DFT results

Q: What does MACE-MPA-0 (machine-learned potential) give for YAg5As (P4/mmm)?
A: The bulk modulus is 63 GPa.

Q: What does hybrid DFT (HSE06) give for Ca2CuSi (Fm-3m)?
A: The bulk modulus is 47 GPa.

Task: estimate the DFT (PBEsol) result for Rb2SF4Br2 (I4/mmm).
Answer: bulk modulus 15 GPa

Q: What does DFT (PBEsol) give for Ag4C2S5O (P1)?
A: The bulk modulus is 27 GPa.

Task: estimate the vdW-DF2 result for InAlO2 (P63/mmc).
Answer: bulk modulus 109 GPa

Q: What does PET-MAD-S 1.6+D3(BJ) (machine-learned potential) give for Ca2ICl3 (Cm)?
A: The bulk modulus is 15 GPa.

Task: estimate the PET-OMat-S (machine-learned potential) result for YNiSi (P63/mmc).
Answer: bulk modulus 100 GPa

Task: estimate the PET-OMAD-S (machine-learned potential) result for SrYZn (I4/mmm).
Answer: bulk modulus 30 GPa

Task: estimate the DFT (PBEsol) result for Pb6CdSe7 (I4/mmm).
Answer: bulk modulus 53 GPa

Q: What does DFT (PBEsol) give for BaAgBiTe3 (P21/m)?
A: The bulk modulus is 32 GPa.

Task: estimate the MACE-MPA-0 (machine-learned potential) result for HfPbSi2CGe3 (Cm).
Answer: bulk modulus 52 GPa

Task: estimate the DFT (PBEsol) result for AlZrCN (R3m).
Answer: bulk modulus 225 GPa